At the evGW0@r2SCAN level, PbBi2ZnO6 in R3, no. 146 shows a theoretical band gap of 2.53 eV.

According to PBEsol, Ti2Pd3NiGe3 in Amm2 (+3% biaxial strain in the (001) plane) has an electronic DOS in a window of about ±0.2 eV centered on the Fermi energy of 0.992 states/eV per atom, a strain energy E_s of 17.82 meV per atom and a direction-averaged in-plane stress σ_ip (positive for tension) of 6.330 GPa.